Computed values

1. amorphous HfO2 film surface with an areal OH density of 6.7/nm², reaction O-H* + HfCp2Me2 → O-Hf(C5H5)2Me* + CH4 (HfCp2Me2 = bis(cyclopentadienyl)dimethylhafnium) at a full inhibitor layer of aniline (bound by aniline + OH* → C6H6N* + H2O; 4.2 per nm²), 1.19 nm² supercell, gas pressure 10 Pa: transition-state theory on r²SCAN+rVV10 (remark: not checked against measurements; from a constrained structure, not a true saddle; one patch of a glass that a learned potential made; the final products' energy is unknown; with estimated vibrations) log10 of the net rate per site in s⁻¹ at 150 °C, ignoring competing reactions -65.2, log10 of the net rate per site in s⁻¹ at 250 °C, ignoring competing reactions -53.2, log10 of the net rate per site in s⁻¹ at 350 °C, ignoring competing reactions -45.1
2. clean C54-TiSi2(001) surface, reaction MoO2Cl2 → MoO2Cl* + Cl* at a full inhibitor layer of 3-hexyne (bound by hexyne → C6H9* + H*; 2.6 per nm²), less one molecule per cell,, 1.57 nm² supercell, gas pressure 10 Pa: transition-state theory on rev-vdW-DF2//r²SCAN+rVV10 (remark: not checked against measurements; its electronic state is in doubt; the product can fall back, so it assumes a further step that takes 1 s; the slab has a lower form; with estimated vibrations) log10 of the net rate per site in s⁻¹ at 250 °C, ignoring competing reactions -9.1, log10 of the net rate per site in s⁻¹ at 400 °C, ignoring competing reactions -7.1, log10 of the net rate per site in s⁻¹ at 550 °C, ignoring competing reactions -5.8
3. wurtzite-type CoO(0001) surface with a bridging OH coverage of 5.7 nm⁻² (model of the native oxide of Co), reaction [C6H5N]H* + HfCl4 → [C6H5N]HfCl3* + HCl at a full inhibitor layer of aniline (bound by aniline + OH* → C6H6N* + H2O; 3.6 per nm²), 1.40 nm² supercell, gas pressure 10 Pa: transition-state theory on optB88-vdW//r²SCAN+rVV10 (remark: not checked against measurements; from a constrained structure, not a true saddle; other bonds change too; the products lie above the transition state; this method nearly closes the oxide's gap; with estimated vibrations) log10 of the net rate per site in s⁻¹ at 150 °C, ignoring competing reactions -31.7, log10 of the net rate per site in s⁻¹ at 250 °C, ignoring competing reactions -22.7, log10 of the net rate per site in s⁻¹ at 350 °C, ignoring competing reactions -16.6
4. bare Mo(110), reaction MoOF4 → MoOF3* + F* at a full inhibitor layer of acetylacetone (enol) (bound by Hacac → C5H7O2* + ½ H2; 3.3 per nm²), less one molecule per cell,, 1.54 nm² cell, gas at 10 Pa: transition-state theory on rev-vdW-DF2//r²SCAN+rVV10 (remark: not checked against measurements; an upper limit; its electronic state is in doubt; with estimated vibrations) log10 of the net rate per site in s⁻¹ at 250 °C, ignoring competing reactions 4.2, log10 of the net rate per site in s⁻¹ at 400 °C, ignoring competing reactions 4.2, log10 of the net rate per site in s⁻¹ at 550 °C, ignoring competing reactions 2.5
5. Si(110), with one H on each top Si atom, reaction Si2H6 → SiH2(SiH3)* + H* (opening one of the surface's Si-Si bonds), 1.25 nm² cell, gas at 10 Pa: transition-state theory on r²SCAN+rVV10 (remark: this method missed its lab check on sticking probabilities; the product can fall back, so it assumes a further step that takes 1 s; with estimated vibrations) log10 of the net rate per site in s⁻¹ at 150 °C, ignoring competing reactions -26.2, log10 of the net rate per site in s⁻¹ at 250 °C, ignoring competing reactions -21.1, log10 of the net rate per site in s⁻¹ at 350 °C, ignoring competing reactions -19.0, log10 of the net rate per site in s⁻¹ at 450 °C, ignoring competing reactions -18.0
6. amorphous WO3 slab with a surface OH density of 4.1 per nm², modeling the native oxide on tungsten, reaction O-H* + HfCp(OMe)3 → O-Hf(C5H5)(OMe)2* + MeOH (HfCp(OMe)3 = (cyclopentadienyl)trimethoxohafnium), 1.46 nm² supercell, gas pressure 10 Pa: transition-state theory on optB88-vdW//r²SCAN+rVV10 (remark: r2SCAN+rVV10 missed its lab check on sticking probabilities; a structure isn't fully relaxed; an upper limit; no saddle was found; one patch of a glass that a learned potential made; the adsorbed molecule has a nearly broken bond) log10 of the net rate per site in s⁻¹ at 150 °C, ignoring competing reactions 4.1, log10 of the net rate per site in s⁻¹ at 250 °C, ignoring competing reactions 4.1, log10 of the net rate per site in s⁻¹ at 350 °C, ignoring competing reactions 4.1, log10 of the net rate per site in s⁻¹ at 450 °C, ignoring competing reactions 4.0
7. amorphous Si3N4 with 4.3 NH2 and 4.3 NH per nm², reaction N-H* + EtI → N-C2H5* + HI (EtI = iodoethane), 1.16 nm² cell, gas at 10 Pa: transition-state theory on rev-vdW-DF2//r²SCAN+rVV10 (remark: this method missed its lab check on sticking probabilities; its edge-sharing tetrahedra may be unusually reactive; one patch of a glass that a learned potential made; the adsorbed product is no minimum; the slab has a lower form) log10 of the net rate per site in s⁻¹ at 150 °C, ignoring competing reactions -8.4, log10 of the net rate per site in s⁻¹ at 250 °C, ignoring competing reactions -6.7, log10 of the net rate per site in s⁻¹ at 350 °C, ignoring competing reactions -5.6, log10 of the net rate per site in s⁻¹ at 450 °C, ignoring competing reactions -4.7
8. bare TiN(100), reaction RuCp2 → C10H9Ru* + H* (by C-H scission, on the surface's metal atoms; RuCp2 = bis(cyclopentadienyl)ruthenium) at a full inhibitor layer of trimethoxy(propyl)silane (bound by Si(nPr)(OMe)3 → SiC5H13O2* + CH3O*; 1.7 per nm²), less one molecule per cell,, 1.78 nm² cell, gas at 10 Pa: transition-state theory on rev-vdW-DF2//r²SCAN+rVV10 (remark: not checked against measurements; assumes that the H is carried off; from a constrained structure, not a true saddle; other bonds change too; with estimated vibrations) log10 of the net rate per site in s⁻¹ at 150 °C, ignoring competing reactions 0.7, log10 of the net rate per site in s⁻¹ at 250 °C, ignoring competing reactions 0.8, log10 of the net rate per site in s⁻¹ at 350 °C, ignoring competing reactions 0.9
9. bare Ru(0001) surface, reaction HfCpCl3 → Hf(C5H5)Cl2* + Cl* (HfCpCl3 = trichloro(cyclopentadienyl)hafnium) at a full inhibitor layer of aniline (bound by aniline → C6H6N* + ½ H2; 1.9 per nm²), less one molecule per cell,, 1.57 nm² supercell, gas pressure 10 Pa: transition-state theory on rev-vdW-DF2//r²SCAN+rVV10 (remark: not checked against measurements; an unconfirmed saddle; the product can fall back, so it assumes a further step that takes 1 s; with estimated vibrations) log10 of the net rate per site in s⁻¹ at 150 °C, ignoring competing reactions 3.9, log10 of the net rate per site in s⁻¹ at 250 °C, ignoring competing reactions 3.5, log10 of the net rate per site in s⁻¹ at 350 °C, ignoring competing reactions 3.1
10. amorphous SiO2 with 4.1 OH per nm², reaction C4H11O3Si* + H* → Si(nBu)(OH)3 at a full inhibitor layer of butyltrihydroxysilane (bound by Si(nBu)(OH)3 + H* → SiC4H11O2* + H2O; 2.8 per nm²), 1.45 nm² cell: transition-state theory on ωB97M-V//r²SCAN+rVV10 (remark: r2SCAN+rVV10 missed its lab check on layers' densities and losses; a higher saddle may lie on the way; one patch of a glass that a learned potential made; the saddle covers only part of the step; the slab has a lower form) log10 of the net rate per site in s⁻¹ at 150 °C, ignoring competing reactions -13.8, log10 of the net rate per site in s⁻¹ at 250 °C, ignoring competing reactions -7.2, log10 of the net rate per site in s⁻¹ at 350 °C, ignoring competing reactions -2.7, log10 of the net rate per site in s⁻¹ at 450 °C, ignoring competing reactions 0.4
11. hydroxylated (-111) surface of monoclinic ZrO2, with 4.5 bridging OH groups per nm², reaction butanal → butanal* (bound by its C and its O), 1.33 nm² supercell, gas pressure 10 Pa: transition-state theory on optB88-vdW//r²SCAN+rVV10 (remark: r2SCAN+rVV10 missed its lab check on sticking probabilities; includes a rearrangement of the surface; the product can fall back, so it assumes a further step that takes 1 s; with estimated vibrations) log10 of the net rate per site in s⁻¹ at 150 °C, ignoring competing reactions -3.1, log10 of the net rate per site in s⁻¹ at 250 °C, ignoring competing reactions -5.2, log10 of the net rate per site in s⁻¹ at 350 °C, ignoring competing reactions -6.7, log10 of the net rate per site in s⁻¹ at 450 °C, ignoring competing reactions -7.8
12. bare W(110), reaction Ru(EtCp)2 → C14H17Ru* + H* (by C-H scission; Ru(EtCp)2 = bis(ethylcyclopentadienyl)ruthenium), 1.13 nm² cell, gas at 10 Pa: transition-state theory on optB88-vdW//r²SCAN+rVV10 (remark: r2SCAN+rVV10 missed its lab check on sticking probabilities; crowded by its periodic images; the adsorbed molecule has a nearly broken bond) log10 of the net rate per site in s⁻¹ at 150 °C, ignoring competing reactions 4.2, log10 of the net rate per site in s⁻¹ at 250 °C, ignoring competing reactions 4.1, log10 of the net rate per site in s⁻¹ at 350 °C, ignoring competing reactions 4.1, log10 of the net rate per site in s⁻¹ at 450 °C, ignoring competing reactions 4.1
13. amorphous Al2O3 film surface with an areal OH density of 7.2/nm², reaction AcOH → OAc* + H* (by O-H scission; AcOH = acetic acid), 1.11 nm² supercell, gas pressure 10 Pa: transition-state theory on optB88-vdW//r²SCAN+rVV10 (remark: r2SCAN+rVV10 missed its lab check on sticking probabilities; includes a surface proton's move; one patch of a glass that a learned potential made; the product can fall back, so it assumes a further step that takes 1 s; the slab has a lower form) log10 of the net rate per site in s⁻¹ at 150 °C, ignoring competing reactions 0.6, log10 of the net rate per site in s⁻¹ at 250 °C, ignoring competing reactions -0.2, log10 of the net rate per site in s⁻¹ at 350 °C, ignoring competing reactions -2.2, log10 of the net rate per site in s⁻¹ at 450 °C, ignoring competing reactions -3.7
14. bare Cu(111) surface, reaction C6H9* + H2 → hexyne + H* at a full inhibitor layer of 3-hexyne (bound by hexyne → C6H9* + ½ H2; 2.7 per nm²), 1.48 nm² supercell, gas pressure 10 Pa: transition-state theory on rev-vdW-DF2//r²SCAN+rVV10 (remark: r2SCAN+rVV10 missed its lab check on layers' densities and losses; a higher saddle may lie on the way; the loss may only thin the layer) log10 of the net rate per site in s⁻¹ at 150 °C, ignoring competing reactions -5.0, log10 of the net rate per site in s⁻¹ at 250 °C, ignoring competing reactions -3.5, log10 of the net rate per site in s⁻¹ at 350 °C, ignoring competing reactions -2.4, log10 of the net rate per site in s⁻¹ at 450 °C, ignoring competing reactions -1.6